We ran PBEsol on PtZnAl (space group F-43m) and found that its resistivity ρ at 300 K is 7.6 μΩ-cm.

When tetragonal SnP (space group I4mm) is calculated with PBEsol, the resistivity ρ at 300 K is 7.6 μΩ-cm.

When cubic Nb$_{2}$MoOs (space group Fm-3m) is calculated with PBEsol, the resistivity ρ at 300 K is 10.1 μΩ-cm.

We ran PBEsol on NaCu2Si (space group R-3m) and found that its resistivity ρ at 300 K is 10.3 μΩ-cm.

We ran r2SCAN on hexagonal Zr$_{5}$Pb$_{3}$Te (space group P6$_{3}$/mcm) and found that its resistivity ρ at 300 K is 63.6 μΩ-cm.

When cubic Ti$_{2}$ReGa (space group Fm-3m) is calculated with r2SCAN, the resistivity ρ at 300 K is 39.2 μΩ-cm.

When Sc3Zr2S4 (space group P-3m1) is calculated with PBEsol, the resistivity ρ at 300 K is 44.7 μΩ-cm.

When tetragonal HfTaC$_{2}$ (space group P4/mmm) is calculated with PBEsol, the resistivity ρ at 300 K is 14.6 μΩ-cm.